Calculated properties

Within PET-OMAD-S (machine-learned potential), KAg₃Br₄ (Pm-3m, cubic) (remark: doubtful: the cell and its end members may not have kept one structure) is found to have an energy of mixing from AgBr and KBr in the Fm-3m structure of 76.72 meV/atom.
Within DFT (PBEsol), KAgBr₂ (P4/mmm, tetragonal) (remark: doubtful: the cell and its end members may not have kept one structure) is found to have an energy of mixing from AgBr and KBr in the Fm-3m structure of 105.1 meV/atom.